| Formula | Symmetry | Theory | Formation energy [eV per atom] |
|---|---|---|---|
| BaMg11Hg | C2/m | r2SCAN+rVV10 | -0.1 |